rigid-ion Morse (force field) predicts that SnTiSr2O6 (I4/m) (remark: doubtful) has a volume of 12.7 Å³ per atom.
PBE predicts that Ga3In2P4As (Imm2) (-0.8% (010) biaxial strain) has a volume of 23.3 Å³ per atom.
PET-OMAD-S (machine-learned potential) predicts that Sn2CSi (P3m1) has a volume of 19.3 Å³ per atom.
PBEsol gives AlNa3CSe (Ima2) (+1% (001) biaxial strain) a volume of 20.2 Å³ per atom.